DFT results

ThCr2Si2-type LaIr₂Si₂ (103) (top layer Ir, then Si) was studied in r2SCAN, where its work function Φ equals 3.8 eV.

Within r2SCAN, the (100) surface of ScCoC2 (P4/nmm) (ending in ScCoC2 over ScCoC2) is found to have a work function Φ of 3.9 eV.

Within r2SCAN, Fe₂MnAl (101) (I4mm) (top layer a half layer of Fe, then Al) is found to have a work function Φ of 4.0 eV.

The (0001) surface of Pt2Si3 (P63/mmc) (ending in Si over Pt) was studied in r2SCAN, where its work function Φ equals 4.3 eV.

The (10-10) surface of Sm2Zn6Ge3 (P-62m) (ending in Ge over Sm) was studied in r2SCAN, where its work function Φ equals 3.6 eV.

Ca₅Zn₂In (102) (I4/mcm) (top layer CaZn, then Ca) was studied in r2SCAN, where its work function Φ equals 3.0 eV.

TiPdGe (0001) (P-62m) (top layer Pd₃Ge₂, then Ti₃Ge) was studied in r2SCAN, where its work function Φ equals 4.8 eV.

Within r2SCAN+rVV10, the (100) surface of BaAu2SbAs (P21/m) (ending in Au over BaAuAs) is found to have a work function Φ of 4.0 eV.

Within r2SCAN, alpha-hexaboron monoxide (10-11) (top layer O, then 2 B) is found to have a work function Φ of 5.4 eV.

ZrAuGa (0001) (P-6m2) (top layer Au, then Ga) was studied in r2SCAN, where its work function Φ equals 4.9 eV.

Within r2SCAN, V₃AlC₂ (10-11) (P6₃/mmc) (top layer V (out of VAlC), then C, Al (out of VAlC), V, V, VC (out of VAlC) and C) is found to have a work function Φ of 3.7 eV.

Within r2SCAN, the (001) surface of MnAl4 (Cm) (ending in 2 Al over 2 Al and Mn) is found to have a work function Φ of 4.2 eV.

Within r2SCAN+rVV10, Gd₆FeBi₂ (11-20) (P-62m) (top layer Gd, then 2 Gd) is found to have a work function Φ of 3.2 eV.

Sc₂Rh₅GaB₂ (100) (P4/mbm) (top layer B, then Rh) was studied in r2SCAN, where its work function Φ equals 5.0 eV.

D023 MnPd₃ (101) (I4/mmm) (top layer Mn, then Pd and Mn) was studied in r2SCAN, where its work function Φ equals 4.2 eV.

Within r2SCAN, Y₃FeGa₃Ge₂ (10-10) (P-62m) (top layer Y, then Ge) is found to have a work function Φ of 3.0 eV.